Calculated properties

Formula; Space group; System; Functional; Remark; Substitutional energy [eV]
eta-Fe5Si3; -; copper dopant on a silicon site (CuSi), substituted fraction x = 1/12; MACE-MPA-0 (machine-learned potential); -; 2.07
β-Mn-type Al2Mo3C; -; thallium dopant on an aluminum site (TlAl), substituted fraction x = 1/8; r2SCAN; -; 2.10
ordered Hf0.6Ti0.4Se1.8Te0.2; #156; vanadium dopant on a hafnium site (site 1 of 3), substituted fraction x = 1/9; r2SCAN; doubtful: it includes the strain energy of another functional's geometry; 2.49
ZnGeO3; #62; indium dopant on a zinc site (InZn), substituted fraction x = 1/8; HSE06; doubtful: it includes the strain energy of another functional's geometry; 1.84
Au2Ag; I4/mmm; Cd substituting for Ag, 1 in 9; HSE06; -; -0.37
Ir; -; molybdenum at a substitutional site (MoIr), substituted fraction x = 1/27; vdW-DF-cx; doubtful: it includes the strain energy of another functional's geometry; -1.59
tin titanium oxide (SnTiO3); #6; silver dopant on a tin site (AgSn), substituted fraction x = 1/6; MACE-MPA-0 (machine-learned potential); -; 1.52
T′-La2CuO4; I4/mmm; Ge substituting for O (6-fold site), 1 in 20; PBEsol; -; 3.64